| Crystal | Case | Method | Remark | Stable charge with the Fermi level at the VBM of 4H-SiC [e] | Stable charge with the Fermi level at the CBM of 4H-SiC [e] |
|---|---|---|---|---|---|
| interstitial H near the interface of SiO2 on the polar faces of 4H-SiC | 1.1 Å into the amorphous SiO2 from interface 2, the C face, (000-1), of 4H-SiC against SiO2, bonded to 1 O at charge +1, bonded to 1 O at charge -1 | r2SCAN meta-GGA | one site in one model; shallow levels aren't counted; probably a metastable form; the H stays a proton, with its electrons on the stack's own atoms; its depth differs with its charge | 1 | -1 |